{"formula": "monoclinic BiMnO₃", "sg": "C2/c", "xc": "r2SCAN+U", "rms displacement along one axis at 0 K (Bi) [Å]": 0.032, "rms displacement along one axis at 0 K (Mn) [Å]": 0.038, "rms displacement along one axis at 0 K (O) [Å]": 0.060}
{"formula": "Zn₂SiO₄-III", "sg": "Pnma", "case": "Zn 2p3/2 core level", "xc": "hybrid DFT (HSE06)", "binding energy from the valence band top [eV]": 1016.44}